r²SCAN run on Ca3Cu2O5 [Immm], neutral Cu vacancy, 50-atom cell, from the pure elements finished: defect formation energy = 1.22 eV
r2SCAN+D3(BJ) run on Bi3SbS2Te4 [Pm], sheet, 1 layer thick finished: enthalpy of formation = -0.22 eV per atom